Computed values

crystal  symmetry  system  method  remark  result
amorphous In-Zn oxide (In:Zn = 1:2)  -  O atom (bonded to 1 In and 2 Zn; 3.56 Å from the defect) at an O vacancy holding one H (charge +1; as H on metal; the missing O was bonded to 1 In and 3 Zn; nearest metals Zn at 1.7 Å, Zn at 2.0 Å, Zn at 2.3 Å, In at 2.8 Å and In at 3.1 Å)  LAK on r²SCAN geometries  such values missed their lab check; a learned potential made the glass; includes a lasting rearrangement of the glass  NQCC C_Q for ¹⁷O 2.58 MHz
amorphous In2O3  -  O atom (neighbours In at 2.12 Å (which has 6 O), In at 2.15 Å (6 O), In at 2.21 Å (6 O)), quenched sample no. 5, free of defects, convolved with a 1 eV broadening function, energies calibrated on the observed peak of ZnO  LAK with a full core hole on r²SCAN geometries  not checked against measurements; a learned potential made the glass  O K-edge absorption intensity at the top of peak 1 of 2 (as a cross section) 1.25 Mb; oxygen K-edge photoabsorption cross section at peak 2 of 2 0.68 Mb
wet-etch step in which aqueous OH⁻ breaks the Ti-O bond of the TiO2 cluster model TiF3-OTi(OH)3  -  hydrolytic pathway, 1 M etchant, 3 added explicit waters  ωB97M-V/C-PCM//B3LYP-D4  this method missed its lab check; rough, as its top isn't a saddle; the metal has fewer neighbors than in many solids, so may react far more easily than its film; the metal may hold too few waters; ωB97M-V's barriers on metals are below measured ones; forms with a further bridge, which can be much lower, were left out  overall free-energy barrier ΔG‡ (25 °C, largest climb from the reactants or any earlier minimum) 41.1 kJ/mol; log10 k (Eyring, per bond, k in s⁻¹, 25 °C, 1 M etchant) 5.6
CoSi  P213  free-standing (100) slab, 1.75 nm thick,, 32 atomic layers, Co/Si termination on both surfaces, each cut 0.87 Å above the next Co/Si layer, ordered F adlayer on the top surface at 5.2 atoms/nm², T = 300 K, transport along the lower-conductance in-plane <100> direction  PBEsol + non-self-consistent spin-orbit coupling on rescaled r²SCAN geometries  not checked against measurements; functionals differ widely on its moments  ballistic-limit G/W 4.15 G₀/nm; ballistic conductance per unit cross-sectional area 0.183 ×10¹⁵ S/m²; Sharvin conductance per unit area relative to the bulk value 2.47; electrical conductivity normalized to the bulk value for the same constant relaxation time 1.74; ballistic conductance normalized to the clean-film value in the same crystallographic direction 0.946
clean In0.5Ga0.5As(110) surface after uptake of 2.7 Cl atoms/nm²  -  removal of one surface atom as AsCl3(g), periodic surface cell, 1.46 nm² in area  r²SCAN+rVV10  not checked against measurements; a rebuilt layer, which a real surface needn't reach; an upper bound; the alloy is an ordered stand-in  minimum removal energy over the sites sampled, any ligands coming from the surface 4.36 eV
S-covered W(110) at a coverage of 4.7 S atoms/nm², starting from the clean surface  -  reaction S(g) → S(surface), periodic surface cell, 0.85 nm² in area  rev-vdW-DF2//r²SCAN+rVV10  r2SCAN+rVV10 missed its lab check  mean ΔE_rxn from zero up to this coverage -6.29 eV
a-InZnO (In:Zn = 2:1)  -  O atom (of a hydroxyl; neighbours Zn at 2.02 Å (which has 4 O), Zn at 2.13 Å (5 O), In at 2.24 Å (6 O); H at 0.982 Å; 0.98 Å from the defect) at interstitial H (charge +1; as a hydroxyl; nearest metals Zn at 2.3 Å, In at 2.6 Å, In at 2.6 Å, Zn at 2.6 Å and In at 2.9 Å), broadening = 1 eV, energy calibrated to expt. ZnO peak  LAK with a full core hole on r²SCAN geometries  such values missed their lab check; a learned potential made the glass  O K-edge absorption onset at a cross section of 0.25 Mb 534.02 eV; intensity-weighted mean energy of the O K-edge absorption (528–548 eV) 539.12 eV; location of the 1st of 2 maxima in the O K-edge absorption cross-section 536.7 eV; energy position of oxygen K-edge XANES peak 2 of 2 540.0 eV
a-GaZnO (Ga:Zn = 1:5)  -  H atom (of a hydroxyl; nearest O at 0.975 and 2.38 Å; its O has Zn at 2.00 Å (which has 4 O), Zn at 2.01 Å (4 O), Zn at 2.04 Å (4 O)) at interstitial H (charge -1; as a hydroxyl; nearest metals Zn at 2.2 Å, Zn at 2.4 Å, Zn at 2.4 Å, Zn at 2.4 Å and Zn at 2.8 Å)  LAK on r²SCAN geometries  such values missed their lab check, which had only other elements; a learned potential made the glass; it may ionize in a larger cell; metals trap two of the electrons, and in HSE06 such forms are almost never as stable as charge +1; includes a lasting rearrangement of the glass  quadrupolar coupling C_Q(²H) 0.272 MHz; electric field gradient asymmetry parameter 0.04
RuCl2(CO)3* + Zn* → RuCl(CO)3* + ZnCl* on Ru(0001) (15.7 Zn/nm² precoverage)  -  slab area 1.59 × 10⁻¹⁴ cm² per cell  rev-vdW-DF2  -  r(Ru···Cl) of the scissile bond in the transition structure 2.74 Å; transition-state Cl–Zn distance for the bond being formed 2.71 Å; absolute value of the transition-state imaginary frequency, frozen slab 50 cm⁻¹; net Bader charge of the adsorbate at the transition state -0.85 e; ΔE_ZPE‡ for the forward reaction -0.04 eV
a free-standing (101) film of 4 cation layers cut from polar orthorhombic (Pca21) Hf0.5Zr0.5O2  -  polar axis c, Hf and Zr in alternate planes, with 1 × (F⁻ added on the positive face and O replaced by F on the negative face) per 37 Å² cell  LDA on r²SCAN+rVV10 geometries  not checked against measurements; the bare film is only metastable  per-pair energy of placing charges on the bare film's surfaces by reaction with HF and elimination of H2O (negative means energetically favourable) -3.420 eV
one Pd atom on free-standing monolayer 1H-MoS2 with one S vacancy in the upper face, at 6% biaxial tension  -  where it lands from above, in a periodic sheet of 80 atoms  HSE06+rVV10 on r²SCAN+rVV10 geometries  -  ε_HOMO relative to E_vac on the atom's side -5.97 eV; lowest unoccupied level relative to vacuum on the atom side -5.13 eV
diffusion of the pair of substitutional Cl and a vacancy on Si sites along the (101) twin boundary in C54 TiSi2  -  a, b, c in order of increasing length  DFT (PBEsol)  not checked against measurements  diffusion barrier along [010] 2.40 eV; diffusion barrier along [-101] 2.42 eV; minimum migration barrier over directions, relative to the bulk value 1.20 eV; migration barrier in the easiest direction minus the bulk's, plus the segregation energy -0.13 eV